compound & symmetry & method & bulk modulus [GPa] \\
\hline
Ru3Se8 & R-3 & DFT (r2SCAN) & 87 \\
hexagonal CuEr₃GeS₇ & #173 & DFT (r2SCAN) & 68 \\
orthorhombic V₄CaO₁₀ & #25 & r2SCAN+U & 61 \\
orthorhombic Al₄AuPtSr₂ & #38 & DFT (r2SCAN) & 61 \\
hexagonal Sn₆Mn₆Dy & #191 & DFT (r2SCAN) & 65 \\
tetragonal Ir₄Ca₂Ge₃As & #115 & DFT (r2SCAN) & 149 \\
tetragonal AgCu₃Sr₂Ge₄ & #115 & DFT (r2SCAN) & 77 \\
tetragonal Al₅Ti₂Sc & #139 & DFT (r2SCAN) & 104 \\
Ta2NbFe3 & P4/mmm & DFT (r2SCAN) & 198 \\
monoclinic Ba₅Ru₂O₁₁ & #15 & DFT (r2SCAN) & 92 \\
monoclinic Mg₅AgS₆ & #12 & DFT (r2SCAN) & 78 \\
Ti3CuN & Cmcm & DFT (r2SCAN) & 175 \\